Simulation summary

r2SCAN on r2SCAN+rVV10 geometries run on a-SiC:H with 42 at.% H (modeled as Si40C44H60), reaction Si-Si + H2S → Si-SH + H-Si of one molecule with one Si-Si bond, single representative site, bond length 2.39 Å, nearest neighbors 1 H, 2 C and 1 Si for the attacked Si and 2 C and 2 Si for the leaving Si, whose other bonds lie at 95°, 115° and 130° to the breaking bond (remark: barely checked against measurements; the glass is a bond-switching model; other bonds change too; probably about 0.2 eV too low, to judge by coupled cluster on molecules) finished: ΔE‡ (relative to the separated gas molecule and glass) = 3.31 eV, E_a (from the molecule's lowest state next to the bond) = 2.61 eV
r2SCAN on HSE06 geometries run on wurtzite aluminum nitride [P63mc], defect pair of a B substitutional on Al and a Li substitutional on Al, charge 0, spin 1, about C1 symmetry, nucleus: Al with 4 N at 1.87 to 1.91 Å, 3.03 Å from the atom with the most spin (remark: the isotropic part lacks core polarization) finished: isotropic hyperfine parameter a for ²⁷Al = -12.9 MHz, b(²⁷Al) = (A_∥ − A_iso)/2 = 0.42 MHz
HISS run on N on O's site near the interface of Al2O3 on Al0.25Ga0.75N(0001), 2.9 Å into the amorphous Al2O3 from interface 2, the N face, (000-1), of Al0.25Ga0.75N against Al2O3, at a site bonded to 3 Al, Fermi level at the VBM of Al0.25Ga0.75N, against N2 molecules and O2 molecules (remark: one site in one model; its depth differs with its charge; not checked against measurements) finished: formation energy (q = +1) = 5.30 eV
DD-PBE0 on HSE06 geometries run on 4H-silicon carbide, defect pair of a Ti substitutional on Si and F at an interstitial site, 4H polytype, charge 0, spin 1/2, on the quasi-cubic site of Si, about Cs symmetry, nucleus: Si with 4 C at 1.83 to 1.91 Å, 3.23 Å from the atom with the most spin, mean of 2 alike (remark: this charge is never the stable one) finished: Voronoi atomic spin population ρ = 0.007 electrons
r2SCAN meta-GGA run on amorphous Ga2O3, O atom (bonded to 3 Ga; 3.39 Å from the defect) at an O vacancy (charge +2; the missing O was bonded to 4 Ga; nearest metals Ga at 2.1 Å, Ga at 2.1 Å, Ga at 2.3 Å, Ga at 2.4 Å and Ga at 3.1 Å) (remark: not checked against measurements; a learned potential made the glass; without the cell's charged background, about 0.2 eV higher per unit of positive charge; with the core hole its sign may differ) finished: O 1s BE shift (initial state only) vs. mean O BE of the defect-free film = 0.10 eV, O 1s binding energy shift in the initial-state approximation, relative to the same atom without the defect = 0.17 eV
ωB97M-V/SMD//B3LYP-D4 run on formation of H2SO4 and SiH3(OH) from S(O)2(OH)(OOH) and SiH4 in aqueous solution, undissociated solutes at 1 mol L⁻¹ in pure water, no explicit solvent molecules (remark: checked against only a few measurements) finished: Gibbs free energy change for the reaction at 25 °C = -434.8 kJ mol⁻¹, ΔE_rxn (electronic) = -442.0 kJ mol⁻¹
harmonic transition-state theory on optB88-vdW//rev-vdW-DF2 run on decomposition of AlH(CH3)2* to AlH(CH3)* + CH3* on Cl-covered Al/Ni-terminated NiAl(110) at 7.5 Cl/nm², supercell area of 0.94 nm² (remark: the same calculation in rev-vdW-DF2 missed its lab check on clean surfaces' barriers; the layer rearranges into a higher form than its reference, and a lower one may exist) finished: log10 of the forward rate constant in s⁻¹ at 200 °C = 8.3, log10 of the forward rate constant in s⁻¹ at 300 °C = 9.0, log10 of the forward rate constant in s⁻¹ at 400 °C = 9.5
HSE06 hybrid DFT run on zircon-type hafnium silicate, defect pair of a N substitutional on O and an Y substitutional on Hf, ground-state structure at each charge state q (remark: the pair may not be bound; not checked against measurements) finished: charge-state -2 relaxation volume, Fermi level pinned to the valence band edge = 13.0 Å³, relaxation volume of the defect with charge -2, electron chemical potential at the CBM = 5.1 Å³, strain derivative of the defect formation energy, dE_f/dε, for biaxial tension in the (001) plane, q = -2, E_F at the VBM = -219 meV/%, strain derivative of the defect formation energy for uniaxial stress along [100] (tensile strain positive), charge state -2, E_F at the VBM, minimum over defect orientations = -110 meV/%, strain coefficient of the formation energy (tension positive) for uniaxial loading along [100] with free lateral relaxation, most positive over orientations, charge -2, Fermi level at E_V = -99 meV/%